DFT results

DFT-r2SCAN run on F at the Rh(111)/TaN(0001) coincidence interface with Ta-terminated WC-type TaN, most stable site, one solute atom per 1.00 nm², matched at 16:13 surface cells, rotated by 13.9°, TaN strained by 1.5% and 1.5% (remark: an idealized interface, with no sites tried inside the TaN) finished: minimum F-Ta distance from the solute = 2.03 Å, minimum F-N distance from the solute = 2.47 Å, minimum F-Rh distance from the solute = 2.75 Å, Bader charge of the fluorine solute = -0.80 e, Voronoi atomic volume of segregated F = 11.2 Å3